The reaction HfCp2Me2 → C12H15Hf* + H* (by C-H scission; HfCp2Me2 = bis(cyclopentadienyl)dimethylhafnium) on bare Co(0001) (0.84 nm² cell) was studied in RPBE//r2SCAN+rVV10 (remark: not checked against measurements; its electronic state is in doubt; other bonds change too), where its reaction energy from the separated reactants to the adsorbed products equals 1.38 eV.
The reaction Ru(tmm)(CO)3 → C7H5O3Ru* + H* (by C-H scission, on the surface's metal atoms; Ru(tmm)(CO)3 = tricarbonyl(trimethylenemethane)ruthenium) at a full inhibitor layer of aniline (bound by aniline → C6H6N* + ½ H2; 4.0 per nm²) on (2×2) oxygen-covered Ru(0001) surface (¼ ML in threefold hcp sites) (10 Pa gas pressure, 1.76 nm² cell) was studied in transition-state theory on optB88-vdW//r2SCAN+rVV10 (remark: not checked against measurements; an unconfirmed saddle; includes a rearrangement of the surface; the inhibitors move aside, over an unknown barrier; with estimated vibrations), where its Arrhenius activation energy Ea with the adsorbed state as initial state, T = 250 °C equals 1.85 eV, its lg(k/s⁻¹) for the reaction starting from the adsorbed state, 250 °C equals -6.9, its log10(k_−1/s⁻¹) for the reverse step at 250 °C equals 12.2 and its log10 of the reactive sticking coefficient at 250 °C equals -19.5.
Within HSE06-D3(BJ)//r2SCAN+rVV10, the reaction C6H15Si* + H2O → C6H16OSi + H* at a full inhibitor layer of butyl(dimethylamino)dimethylsilane (bound by SiMe2(nBu)(NMe2) + H* → SiC6H15* + C2H7N; 2.5 per nm²) on amorphous HfO2 with 6.7 OH per nm² (1.19 nm² cell) (remark: r2SCAN+rVV10 missed its lab check on layers' densities and losses; one patch of a glass that a learned potential made; other bonds change too) is found to have a ΔE, separated reactants → separated products of 1.29 eV and an energy of desorption of the volatile product of 1.31 eV.
The reaction Hf(OtBu)4 → Hf(OtBu)3* + OtBu* (Hf(OtBu)4 = tetrakis(tert-butoxo)hafnium) at a full inhibitor layer of butanethiol (bound by BuSH → C4H9S* + ½ H2; 6.1 per nm²) on W (110), bare (supercell area of 1.48 nm²) was studied in rev-vdW-DF2//r2SCAN+rVV10 (remark: not checked against measurements; a surface atom is drawn up, over an unknown barrier; from a constrained structure, not a true saddle), where its ETS − E(separated reactants) equals 9.83 eV, its ΔE‡ (from the adsorbed state) equals 10.38 eV and its shift of the transition-state energy by the inhibitor, inhibited less uninhibited surface, each at its best site equals 12.07 eV.
Within transition-state theory on optB88-vdW//r2SCAN+rVV10, the reaction [CH3O3S]* + Ru(tmm)(CO)3 → [CH3O3S]Ru(tmm)(CO)2* + CO (Ru(tmm)(CO)3 = tricarbonyl(trimethylenemethane)ruthenium) at a full inhibitor layer of methanesulfonic acid (bound by MeSO3H → CH3SO3* + ½ H2; 5.6 per nm²) on clean TiN(100) (10 Pa gas pressure, 1.78 nm² cell) (remark: not checked against measurements; its electronic state is in doubt; with estimated vibrations) is found to have an Arrhenius activation energy Ea with the adsorbed state as initial state, T = 250 °C of 1.68 eV and a lg(k/s⁻¹) for the reaction starting from the adsorbed state, 250 °C of -4.9.
Within transition-state theory on HSE06-D3(BJ)//r2SCAN+rVV10, the reaction MoCl5 → MoCl4* + Cl* at a full inhibitor layer of benzoic acid (bound by PhCOOH + OH* → C7H5O2* + H2O; 4.5 per nm²) on a-Al2O3 with an OH site density of 7.2 sites/nm² (10 Pa gas pressure, 1.11 nm² cell) (remark: not checked against measurements; from a constrained structure, not a true saddle; its electronic state is in doubt; one patch of a glass that a learned potential made; the final products' energy is unknown; the slab has a lower form; with estimated vibrations) is found to have a lg(r_net / s⁻¹) per site, competing pathways excluded, T = 250 °C of -43.4, a lg(r_net / s⁻¹) per site, competing pathways excluded, T = 400 °C of -34.3 and a lg(r_net / s⁻¹) per site, competing pathways excluded, T = 550 °C of -28.5.
The reaction O-H* + NiCp2 → O-Ni(C5H5)* + CpH (NiCp2 = bis(cyclopentadienyl)nickel) on amorphous SiO2 with 4.1 OH per nm² (1.45 nm² cell) was studied in HSE06-D3(BJ)//r2SCAN+rVV10 (remark: r2SCAN+rVV10 missed its lab check on barriers; one patch of a glass that a learned potential made; the reference surface relaxed to a lower form; the slab has a lower form), where its ETS − E(separated reactants) equals 0.14 eV.
The reaction Hf(NMe2)4 → C8H23HfN4* + H* (by C-H scission, on the surface's metal atoms; Hf(NMe2)4 = tetrakis(dimethylamido)hafnium) at a full inhibitor layer of aniline (bound by aniline → C6H6N* + ½ H2; 3.9 per nm²), less one molecule per cell, on Mo(110) with a (2×1) overlayer of 0.5 ML O in threefold hollow sites (supercell area of 1.82 nm²) was studied in optB88-vdW//r2SCAN+rVV10 (remark: not checked against measurements), where its ETS − E(separated reactants) equals -0.57 eV, its ΔE‡ (from the adsorbed state) equals 0.55 eV, its shift of the transition-state energy by the inhibitor, inhibited less uninhibited surface, each at its best site equals 1.66 eV and its reaction energy from the separated reactants to the adsorbed products equals -0.86 eV.
Within r2SCAN+rVV10, bis(ethylcyclopentadienyl)ruthenium adsorbed on a full inhibitor layer of 3-hexyne (bound by hexyne + H* → C6H11*; 2.7 per nm²), less one molecule per cell, on a-WO3 with 4.1 OH/nm² (W native oxide model) (supercell area of 1.46 nm²) (remark: one patch of a glass that a learned potential made) is found to have a shortest H(molecule)–H(inhibitor) distance of 2.24 Å, a height of the precursor's Ru relative to the undisturbed layer's topmost non-H atom of 0.4 Å and a net Bader charge on the adsorbed molecule of 0.02 e.
The reaction N-H* + Hf(NMe2)4 → N-Hf(NMe2)3* + HNMe2 (Hf(NMe2)4 = tetrakis(dimethylamido)hafnium) at a full inhibitor layer of butanethiol (bound by BuSH + NH2* → C4H9S* + NH3; 3.4 per nm²), less one molecule per cell, on (NH2 + H)/Si(100)-(2×1) (1 NH2 and 1 H per dimer, all NH2 on the same side of the row) (10 Pa gas pressure, 1.18 nm² cell) was studied in transition-state theory on HSE06-D3(BJ)//r2SCAN+rVV10 (remark: not checked against measurements; an unconfirmed saddle; the separated products may be too high; with estimated vibrations), where its lg(r_net / s⁻¹) per site, competing pathways excluded, T = 150 °C equals -7.7, its lg(r_net / s⁻¹) per site, competing pathways excluded, T = 250 °C equals -7.5 and its lg(r_net / s⁻¹) per site, competing pathways excluded, T = 350 °C equals -7.3.
Within transition-state theory on optB88-vdW//r2SCAN+rVV10, the reaction RuO4 → RuO3* + O* at a full inhibitor layer of butyltrihydroxysilane (bound by Si(nBu)(OH)3 → SiC4H11O3* + ½ H2; 5.4 per nm²) on Cu (111), bare (10 Pa gas pressure, 1.48 nm² cell) (remark: not checked against measurements; a higher saddle may lie on the way; from a constrained structure, not a true saddle; the inhibitors move aside, over an unknown barrier; the product can fall back, so it assumes a further step that takes 1 s; the reference layer relaxed to a lower form; with estimated vibrations) is found to have a lg(r_net / s⁻¹) per site, competing pathways excluded, T = 150 °C of -43.3, a lg(r_net / s⁻¹) per site, competing pathways excluded, T = 250 °C of -37.4 and a lg(r_net / s⁻¹) per site, competing pathways excluded, T = 350 °C of -33.3.
The reaction O-H* + MoF6 → O-MoF5* + HF on rutile SnO2(110), hydroxylated (terminal OH: 4.7 nm⁻², bridging OH: 4.7 nm⁻²) (supercell area of 1.29 nm²) was studied in r2SCAN+rVV10 (remark: other bonds change too; sensitive to the slab's thickness), where its d(Mo–O) of the new bond in the product equals 1.76 Å.
The reaction Ru(acac)2* + H2 → RuH(acac)* + Hacac on amorphous Si3N4 with 4.3 NH2 and 4.3 NH per nm², carrying the product of N-H* + Ru(acac)3 → N-Ru(acac)2* + Hacac (2.33 nm² cell, gas at 10 Pa) was studied in transition-state theory on rev-vdW-DF2//r2SCAN+rVV10 (remark: not checked against measurements; a higher saddle may lie on the way; an approximate top, which may be no true saddle; its edge-sharing tetrahedra may be unusually reactive; one patch of a glass that a learned potential made; the slab has a lower form), where its lg(r_net / s⁻¹) per site, competing pathways excluded, T = 150 °C equals -13.9, its lg(r_net / s⁻¹) per site, competing pathways excluded, T = 250 °C equals -9.8, its lg(r_net / s⁻¹) per site, competing pathways excluded, T = 350 °C equals -7.3 and its lg(r_net / s⁻¹) per site, competing pathways excluded, T = 450 °C equals -5.9.
Within transition-state theory on rev-vdW-DF2//r2SCAN+rVV10, the reaction O-[C6H11]* + Ru(EtCp)2 → O-Ru(EtCp)* + [C6H11]EtCp (Ru(EtCp)2 = bis(ethylcyclopentadienyl)ruthenium) at a full inhibitor layer of 3-hexyne (bound by hexyne + H* → C6H11*; 2.8 per nm²) on Cu2O(100) slab with 5.6 bridge-bonded OH per nm² (native Cu oxide model) (10 Pa gas pressure, 1.43 nm² cell) (remark: not checked against measurements; from a constrained structure, not a true saddle; with estimated vibrations) is found to have a lg(k/s⁻¹) for the reaction starting from the adsorbed state, 250 °C of -34.0.
The reaction AlMe2(OiPr) → AlMe(OiPr)* + Me* (AlMe2(OiPr) = isopropoxodimethylaluminium) on native-oxide model for ruthenium consisting of a disordered RuO2 layer on Ru(0001) with 3.8 OH per square nanometre (10 Pa gas pressure, 1.57 nm² cell) was studied in transition-state theory on r2SCAN+rVV10 (remark: this method missed its lab check on sticking probabilities; a higher saddle may lie on the way; a lower, reacted state exists; a structure isn't fully relaxed; one patch of a glass that a learned potential made; the adsorbed molecule has a nearly broken bond; the product can fall back, so it assumes a further step that takes 1 s; the reference surface relaxed to a lower form), where its lg(r_net / s⁻¹) per site, competing pathways excluded, T = 150 °C equals 4.2, its lg(r_net / s⁻¹) per site, competing pathways excluded, T = 250 °C equals 3.7, its lg(r_net / s⁻¹) per site, competing pathways excluded, T = 350 °C equals 3.2 and its lg(r_net / s⁻¹) per site, competing pathways excluded, T = 450 °C equals 2.8.